First-principles data

Compound	Case	Method	Remark	Core-hole screening contribution to the Zn 2p3/2 BE shift relative to the substrate signal [eV]
hydroxylated wurtzite ZnO(0001) (5.6 bridging OH/nm²)	surface Zn atom (bonded to 3 O, and to N of the adsorbate; 1.0 Å below the adsorbate-free surface's top heavy atom) beside intact adsorbed HfCp(NMe2)3, 0.92 nm⁻² coverage	r2SCAN ΔSCF on r2SCAN+rVV10 geometries	its lab check passed, but had no case like this; the slab has an unscreened polarization field; partly dissociated, with a bond stretched by over 18%; a bond of the surface opens; less sure, as electrons probably drifted into a level that the hole pulls down	0.00